Simulation summary

CdHg<sub>2</sub>SeTe<sub>2</sub> (space group I-4m2), vanadium-on-Cd substitution, 1 in 5 / GGA-PBEsol (remark: doubtful) / energy of substitution: 1.27 eV
Ca<sub>3</sub>N<sub>2</sub> (calcium nitride) (space group R-3c), Bi-on-Ca substitution (BiCa), 1 in 18 / r²SCAN / energy of substitution: 2.75 eV
1T-niobium diselenide, Zn-on-Nb substitution (ZnNb), 1 in 9 / rVV10 / energy of substitution: 2.12 eV
Al4AsSb3 (space group I-42m), Sn substituting for Al (site 1 of 2), 1 in 16 / LAK (remark: doubtful: it includes the strain energy of another functional's geometry) / energy of substitution: 1.38 eV
B2 nickel monoaluminide (space group Pm-3m), Sc-on-Ni substitution (ScNi), 1 in 16 / GGA-PBEsol / energy of substitution: 2.33 eV
TiSi<sub>2</sub> (titanium disilicide) (space group P3<sub>2</sub>12), Sn-on-Si substitution (SnSi), 1 in 18 / GGA-PBEsol / energy of substitution: 1.29 eV
CdO (cadmium oxide) (space group Fm-3m), Bi-on-Cd substitution (BiCd), 1 in 16 / r²SCAN (remark: doubtful) / energy of substitution: 1.10 eV
ordered Mg<sub>0.5</sub>Cd<sub>0.5</sub>S<sub>0.5</sub>Se<sub>0.5</sub> (space group P3m1), As-on-S substitution (AsS) (site 3 of 3), 1 in 9 / GGA-PBEsol / energy of substitution: 3.12 eV
In2GaP2As (space group Cm), Ge substituting for P (site 2 of 4), 1 in 12 / r²SCAN / energy of substitution: 1.68 eV
kesterite copper zinc germanium sulfide, Au-on-Zn substitution (AuZn), 1 in 4 / r2SCAN+SOC / energy of substitution: 2.29 eV
Hf<sub>2</sub>TlC (space group P6<sub>3</sub>/mmc), B-on-C substitution (BC), 1 in 8 / PET-MAD-S 1.6 (machine-learned potential) / energy of substitution: 1.09 eV
Bi<sub>2</sub>Se<sub>3</sub>O<sub>10</sub> (space group C2/c), As-on-O substitution (AsO) (site 4 of 5), 1 in 20 / HSE06 / energy of substitution: 3.90 eV
Ti8C5 (space group R-3m), Zn substituting for Ti (3-fold site), 1 in 16 / HSE06 / energy of substitution: 2.20 eV
ordered MgPbS<sub>1.5</sub>Se<sub>0.5</sub> (space group Pm), Br-on-S substitution (BrS) (site 3 of 3), 1 in 12 / PET-MAD-S 1.6 (machine-learned potential) / energy of substitution: 0.41 eV
Pd<sub>6</sub>InSb (space group P-6m2), Zn-on-In substitution (ZnIn), 1 in 6 / GGA-PBEsol / energy of substitution: 0.48 eV
CaOF (space group C2/m), Cl substituting for O, 1 in 8 / MACE-MPA-0 (machine-learned potential) / energy of substitution: 1.75 eV